Calculated properties

| crystal | symmetry | case | functional | remark | result |
|---|---|---|---|---|---|
| TiMoCSi | R3m | - | SCAN | doubtful: it includes the strain energy of another functional's geometry | formation energy -0.41 eV/atom |
| WSSe | P3m1 | -1.5% uniaxial strain along [11-20] | GFN1-xTB (tight binding) | - | volume 17.7 Å³/atom |
| cuprostibite (dicopper antimonide) | - | uniaxial strain ε = -1.5% along [110] | r²SCAN+SOC | - | density of states within about 0.2 eV of the Fermi level 0.271 states/eV per atom; energy relative to the unstrained cell 0.951 meV/atom; uniaxial stress, positive in tension -1.362 GPa |
| RhCo | R3̄m | under biaxial strain of +2.4% in the (112̄0) plane | LAK | - | density of states within about 0.2 eV of the Fermi level 0.833 states/eV per atom; mean Fermi velocity 4.741 10⁵ m/s; spin polarisation near the Fermi level -56.87 %; largest spin moment on one atom 2.211 μB |
| Li₂PbTiO₄ | I4̄m2 | pressure: 4 GPa | DFT-PBE | - | calculated smallest direct gap 1.417 eV |
| Ta2NbW3 | Cmmm | - | DFT-r2SCAN | - | volume 16.8 Å³/atom |
| Ti₂MoWCN | Imm2 | under biaxial strain of +1.5% in the (001) plane | SevenNet-l3i5 (machine-learned potential) | - | volume 12.7 Å³/atom |
| MnFe₂Ni₃ | C2/m | - | DFT-PBEsol | - | lattice constant a 12.80 Å; lattice constant b 2.446 Å; lattice constant c 4.314 Å; density 8.931 g/cm³; mean distance to the nearest neighbour 2.446 Å; β of the conventional cell 109.3 ° |
| BaPbO₂S | P4/mmm | - | MACE-MPA-0 (machine-learned potential) | - | lowest optical phonon at the zone centre (negative if imaginary) -179.1 cm⁻¹ |
| L11 PtAg | R3̄m | - | WC | - | density of states within about 0.2 eV of the Fermi level 0.405 states/eV per atom; mean Fermi velocity 8.344 10⁵ m/s |
| Mg7SiN6 | Ibam | +1.6% biaxial strain in the (001) plane | MACE-MPA-0+D3(BJ) (machine-learned potential) | - | volume 11.3 Å³/atom |
| TiF₂Br₂ | Cmmm | - | DFT-HSE06 | - | calculated band gap 1.70 eV |
| Hf₂TaC₃ | C2/m | C2/m atomic arrangement with 50% mixed pairs | r²SCAN+rVV10 | - | calculated band gap 0.00 eV |
| Ti₈Al₄CN₃ | P3̄m1 | - | DFT-PBEsol | - | formation energy -1.17 eV/atom |
| MgCuO₂ | P6̄m2 | - | DFT (LDA) | - | volume 10.6 Å³/atom |
| MgZnW₂O₈ | P2 | uniaxial strain ε = -1% along [001] | DFT-PBEsol | - | calculated smallest direct gap 3.137 eV |